DFT results

formula & space group & case & theory & mixing enthalpy [meV per atom] & regular solution parameter Ω [eV per shared site] & ρ_calc [g cm⁻³] & volume in excess of the Vegard's law prediction [%] \\
\hline
Ba4Nb1.5Ta0.5O9 & P63/m, #176 & random alloy & r²SCAN & -0.1 & -0.005 & 5.77 & 0.0 \\